formula  space group  system  functional  tensile surface stress averaged over directions [N/m]
Ir₂La₅ (001) surface  C2/c  LaIr-terminated, with La beneath  r²SCAN  0.8
Al₄NiLa₂Ge₂ (103) surface  I4/mmm  La-terminated, with Al beneath  r²SCAN  1.4
Ti₆C₅ (131) surface  C2/m  Ti₆C₅-terminated, with Ti₆C₅ beneath  r²SCAN  3.0
BiIn₂ (112̄0) surface  P6₃/mmc  BiIn2-terminated, with BiIn2 beneath  r²SCAN+rVV10  0.8
Bi₂Sc₂Ba₂S (103) surface  I4/mmm  terminated by half a layer of ScS, with Bi beneath  r²SCAN+rVV10  0.3
Zn₂La (011) surface  Imma  La-terminated, with Zn beneath  r²SCAN  1.1
TiFeP  Pnma  (001) surface, ending in Ti over P  r²SCAN  1.6
monoclinic silver orthovanadate (312̄) surface  -  O-terminated, with 2 O beneath  r²SCAN  1.0
Heusler SnZrNi₂ (111) surface  -  terminated by half a layer of Sn, with Ni beneath  r²SCAN  1.9
MgHg2Cd2Se5  I-4m2  (100) surface, ending in MgHg2Cd2Se5 over MgHg2Cd2Se5  r²SCAN+rVV10  0.3
manganese nickel nitride antiperovskite (111) surface  -  terminated by half a layer of N, with Mn₃Ni beneath  r²SCAN  1.0
NiBi₂O₆ (100) surface  P4₂/mnm  terminated by 3 O, with Bi₂Ni beneath  r²SCAN  1.5
Cs₂GeSe₃ (201̄) surface  C2/m  Cs-terminated, with Se beneath  r²SCAN+rVV10  0.3
Na₂O₂·8H₂O (100) surface  C2/c  H-terminated, with O beneath  r²SCAN+rVV10  0.1
VLaOSe₂ (001) surface  C2/m  terminated by half a layer of Se, with half a layer of V, half a layer of Se and LaSe beneath  r²SCAN  1.7
TaTiGeC (101̄0) surface  P6₃mc  terminated by Ge (out of TiTaGe), with TiTa (out of TiTaGe) and 2 C beneath  r²SCAN  3.1